Simulation summary

DFT-r2SCAN run on melt-quenched amorphous InGaZnO4 (quench rate 270 K/ps), In atom (bonded to 7 O; to 6 O without the defect; 2.92 Å from the defect) at interstitial H (charge -1; as a hydroxyl; nearest metals Zn at 2.3 Å, In at 2.5 Å, In at 2.6 Å, In at 2.7 Å and In at 2.9 Å) (remark: such values missed their lab check, which had only other elements; a learned potential made the glass; metals trap two of the electrons, and in HSE06 such forms are almost never as stable as charge +1) finished: ¹¹⁵In nuclear quadrupole coupling constant (C_Q) = -208 MHz, η (EFG) = 0.77